Simulation summary

* VFe2S4 (space group Pm): DFT (PBEsol) (remark: doubtful: the cell and its end members may not have kept one structure) energy of mixing from V3S4 and Fe3S4 in the P63/m structure -35.10 meV/atom
* V2FeS4 (space group Pm, no. 6): r2SCAN meta-GGA (remark: doubtful) energy of mixing from V3S4 and Fe3S4 in the P63/m structure 37.58 meV/atom